DFT results

Sc on Hf's site near the interface of monoclinic HfO2(001) on amorphous SiO2, 1.1 Å into the monoclinic HfO2 from interface 2, at a site bonded to 7 O by hybrid DFT (HSE06) (remark: one site in one model; shallow levels aren't counted) -> equilibrium defect charge state for EF at the monoclinic HfO2 VBM 1 e, stable charge with the Fermi level at the CBM of monoclinic HfO2 -1 e